First-principles data

thorite (thorium silicate), V(O)^0, relative to the pure elements, supercell of 36 atoms
functional: rev-vdW-DF2
remark: doubtful: it includes the strain energy of another functional's geometry
formation enthalpy: 6.09 eV

RuCuAl4 [I422], (100) surface, 5.9 Å film
functional: PBEsol
work function: 4.27 eV

zinc-blende SiGe [F-43m], (110) surface, 9.8 Å film, hydrogen-capped
functional: WC
electron affinity: 3.24 eV

pyrochlore indium germanate, Cu(i)^0, cell size N_atoms = 44
functional: vdW-DF
remark: doubtful
theoretical widest band gap in the vicinity of the Fermi level: 0.294 eV
observed: undoped In2Ge2O7 (C2/m): band gap 4.43 eV